Computed values

AlB2-type manganese diboride; r2SCAN meta-GGA (remark: not the ground state); lattice constant a 2.988 Å; lattice constant c 3.077 Å; vs experiment: a = 3.008 Å (C32)
PtCo$_3$Sc$_2$ [R$\bar{3}$m], neutral O in an interstitial position, 24-atom supercell, referenced to the pure elements; optB88-vdW (remark: doubtful: it includes the strain energy of another functional's geometry); defect formation energy -2.41 eV
CdK$_2$GeSe$_2$S$_2$ [C2]; SCAN (remark: doubtful: it includes the strain energy of another functional's geometry); energy of mixing from K2CdGeSe4 and K2CdGeS4 in the I-42m structure 5.481 meV/atom
In$_2$Sb$_4$Te$_9$ [Cm], isolated sheet, 2L; HSE06+D3; cleavage energy 0.25 J/m2
D022 titanium trialuminide [I4/mmm], substitutional Mn impurity at the Al site (site 1 of 2), on 1 of 27 sublattice sites; DFT (PBEsol); substitution energy 1.28 eV
KNa2P [Fm-3m], (110) surface, 7.6 Å film; vdW-DF-cx (remark: doubtful: it includes the strain energy of another functional's geometry); surface energy 0.53 J/m2
orthorhombic NbSrO$_3$, (001) face, 11.3 Å thick; DFT (PBEsol); surface energy 1.40 J/m2
SnAg$_5$Pd$_6$ [P2/m], neutral Pd-on-Ag antisite defect (next to 4 Ag and 8 Pd), 24-atom supercell, referenced to the pure elements; r2SCAN+D3(BJ); defect formation energy 0.23 eV
Ca2AgIn [Fm-3m]; DFT (PBEsol); bulk modulus 41 GPa
NiZrSi$_2$ [Cmcm]; SevenNet-l3i5 (machine-learned potential); volume 14.7 Å³/atom
H$_2$MnOCl$_2$ [Pnma], (100) face, 4.4 Å thick; HSE06 hybrid DFT; largest spin moment on one atom 4.415 μB
Ca2MgO3 [Immm], (001) surface, 4.9 Å film; r2SCAN+D4; ionization energy 3.16 eV
Zn$_2$BaSi$_2$ [I4/mmm], neutral Ba vacancy defect, 25-atom supercell, referenced to the pure elements; SevenNet-l3i5 (machine-learned potential); defect formation energy 2.33 eV
Ta$_4$HfSi$_3$ [I4/mcm], (101) face, 4.5 Å thick; HISS; computed band gap 0.00 eV
CoTiGe [Pnma]; DFT-LDA (remark: doubtful: it includes the strain energy of another functional's geometry); energy of formation -0.70 eV/atom
GaPtCa [P$\bar{6}$m2]; HSE06 hybrid DFT; density of states within about 0.2 eV of the Fermi level 0.481 states/eV per atom; mean Fermi velocity 7.708 10⁵ m/s
Al$_8$NiTa$_2$Ti [Fmmm]; DFT (PBEsol); density of states within about 0.4 eV of the Fermi level 0.494 states/eV per atom
USiS [P4/nmm]; DFT-LDA; density of states within about 0.2 eV of the Fermi level 1.649 states/eV per atom; spin polarisation near the Fermi level 56.12 %; largest spin moment on one atom 1.296 μB
Zr$_3$C$_2$S [P6$_3$/mmc]; revTPSS; density of states within about 0.4 eV of the Fermi level 0.208 states/eV per atom
AuZr$_4$As [P4/mcc], substitutional Nb impurity at the Zr site, on 1 of 16 sublattice sites; HSE06 hybrid DFT; density of states within about 0.4 eV of the Fermi level 0.582 states/eV per atom
ZrHfSc$_6$Mg$_4$ [I4/mmm]; DFT (PBEsol); density of states within about 0.4 eV of the Fermi level 1.119 states/eV per atom; shear modulus (Hill average) 33.81 GPa; Young's modulus (Hill average) 84.70 GPa; highest zone-centre vibration of the computed cell 254.6 cm⁻¹; energy of mixing from Mg2Sc3Hf and Mg2Sc3Zr in the P4/mmm structure 0.498 meV/atom; Poisson's ratio (Hill average) 0.253
Zn$_3$BeS$_2$Se$_2$ [Cmm2], neutral Zn vacancy defect (site 2 of 2), 32-atom supercell, referenced to the pure elements; vdW-DF2; defect formation energy 3.26 eV
MgMoN2 [P63/mmc], Lu substituting for Mg, 1 in 8; DFT (PBEsol); substitution energy 0.19 eV
Ca2Bi3 [C2/m], (100) surface, 12.0 Å film; DFT (PBEsol); surface energy 0.57 J/m2
RhSr$_2$, (111)-cut slab, ~8 Å thick, outermost Sr replaced by La; MS-B86bl; work function 2.38 eV
InTi$_4$C$_2$P [P$\bar{6}$m2], (11$\bar{2}$0) face, 4.7 Å thick; r2SCAN+SOC (remark: doubtful: it includes the strain energy of another functional's geometry); surface energy 2.32 J/m2
Cd$_2$MgSTe$_2$ [Imm2]; HSE06 hybrid DFT; volume 30.8 Å³/atom
Zn$_5$CuIr$_2$ [I4/mmm], substitutional Ru impurity at the Ir site, on 1 of 8 sublattice sites; vdW-DF-C09; density of states within about 0.4 eV of the Fermi level 0.342 states/eV per atom
bridgmanite (MgSiO3) [Pnma], Bi substituting for Mg, 1 in 8; DFT-LDA (remark: doubtful: it includes the strain energy of another functional's geometry); substitution energy 9.47 eV
K2Li2SeTe [P4mm], neutral Te-on-Se antisite, 48-atom cell; v2-sregTM; computed widest gap near the Fermi level 2.685 eV; computed gap between filled and empty levels 2.685 eV
silver ditungstate (Ag$_2$W$_2$O$_7$) [P$\bar{1}$], substitutional Co impurity at the Ag site (site 1 of 2), on 1 of 8 sublattice sites; DFT (PBEsol); net spin moment of the cell 2.074 μB; largest spin moment on one atom 2.004 μB
iron dititanate (FeTi$_2$O$_5$) [P$\bar{1}$], substitutional S impurity at the O site (next to 2 Fe and 2 Ti), on 1 of 20 sublattice sites; HSE06 hybrid DFT; computed gap between filled and empty levels 1.689 eV; net spin moment of the cell 0.000 μB; largest spin moment on one atom 3.553 μB